Simulation summary

Crystal; Symmetry; Case; Theory; Remark; Result
Li8NbO6; R-3, no. 148; N(O), doped with 8.33% nitrogen; r2SCAN; -; mean density of states in a window of roughly ±0.4 eV centred on E_F 0.277 states/eV per atom
V2Pd5; C2/c, no. 15; (110) slab, 8.7 Å thick; HSE06; doubtful; electron work function 4.43 eV